When the recoil ejection of Zr from the surface of fluorinated monoclinic ZrO2(001) with 7.5 bridging F per nm² (kick along the outward normal to Zr, 4 Zr-O and 2 Zr-F bonds to the surface, 1.14 Å below the highest atom, 1.07 nm² cell at 0 K) is calculated with r2SCAN (remark: on a coarse k-mesh that may miss the band edges), the calculated band gap Eg of the slab prior to recoil is 4.43 eV.
When the recoil ejection of SiH from the surface of (2×1)-reconstructed silicon (100) surface with one hydrogen atom bonded to each dimer atom (whole-group recoil of SiH (3 Si-Si bonds to the surface, Si depth 1.39 Å below the highest atom), polar angle 50° from the outward normal, random unblocked azimuth, 1.18 nm² cell, 0 K) is calculated with r2SCAN (remark: on a coarse k-mesh that may miss the band edges), the calculated band gap Eg of the slab prior to recoil is 1.72 eV.